Rb3NiO2(100) surface (space group P4_2/mnm), 9.3 Å film by HSE06 → ionization potential 2.04 eV
Hg6SSe2Te3 (space group P1), neutral selenium antisite on the tellurium site (Se_Te) (site 1 of 3), 36-atom cell, from the pure elements by SevenNet-l3i5 (machine-learned potential) → formation energy -0.09 eV